DFT results

RuGa2 [#70]; r²SCAN; ρ 9.51 g/cc; formation energy ΔE_cp relative to the most competing phases -66 meV per atom; atomisation energy per atom 4.43 eV/atom
K3Ba2La3Pt4Zn4C12 [#156]; r²SCAN+rVV10; magnetic moment 0.00 μ_B/atom
PdSn2 [Cmce], (110) surface; r²SCAN; E_surf 0.61 J/m2
Ce4CuO9 [#69]; HSE06; computed smallest valence-to-conduction band separation at the same k-point 2.70 eV
Ag2HgSnS4 [#82]; r²SCAN+rVV10; K_0 60 GPa
CrFe2Co4Pt9 [#123], (114) slab; r²SCAN (remark: on (114), O next to Cr, H to Co and Pt); E_ads(dissociated H2O, adjacent fragments, r2SCAN) -0.66 eV
Mo3Te4 [R-3], (01-12) surface; r²SCAN; E_vac − E_F 5.22 eV
Mg3ZnSc8Se16 [P-4m2]; r²SCAN; magnetic moment 0.00 μ_B/atom
Mg2C3 (magnesium sesquicarbide) [#12], (010) slab; r²SCAN; E_surf 0.77 J/m2
TaNbO5 [P21/m]; HSE06; computed smallest valence-to-conduction band separation at the same k-point 4.38 eV; computed E_gap with SO coupling 3.66 eV
Gd2ZrO5 [Cmcm]; r²SCAN+rVV10; elongation of the equilibrium crystal shape 1.08; equilibrium crystal shape (ECS) flatness 1.23; Wulff area fraction of the main facet family 45 %; mean specific surface energy of the Wulff polyhedron 1.08 J/m2; 5 nm particle formation energy -3.604 eV/atom; sphericity Ψ of the equilibrium particle shape 0.87
ordered Hf0.25Ti0.75N [#194]; r²SCAN; K_0 289 GPa
Cu2Pa4O11 [#15], N_O defect; r²SCAN, against HSE06's band edges; donor ionisation energy (E_C − E_D) 2.90 eV; depth of the impurity acceptor level above the top of the valence band 1.09 eV; deepest defect level measured from the nearest band edge 1.09 eV
BaPd2Si2 [#139], (001) slab, alternative slab cut; r²SCAN; E_surf 0.90 J/m2
Li12Sn4H [Pm], no spin; r²SCAN; volume per atom 17.0 A^3/atom
LiGdHg10Se4S8 [#1], (010) slab; r²SCAN+rVV10; E_surf 0.32 J/m2
Mn11NiP23N [#1]; r²SCAN; E_f -0.37 eV/atom
Ca8Ge15RuO40 [#6]; r²SCANh; volume per atom 10.8 A^3/atom
YPdTe2 [#164]; r²SCAN+rVV10; E_f -1.04 eV/atom
Th2MgZnAs2N2 [#115], V_N⁰ defect, N-rich conditions; r²SCAN; formation energy 4.07 eV
La2W2O9 [P21/c]; HSE06; computed smallest valence-to-conduction band separation at the same k-point 4.78 eV
Hf3Pt4 [#148]; r²SCAN; E_f -1.17 eV/atom
Li2GaAlTe4 [#82]; HSE06+D3; volume per atom 27.9 A^3/atom
ordered Sn0.75Ge0.25O2 [#10]; HSE06; computed band gap 2.87 eV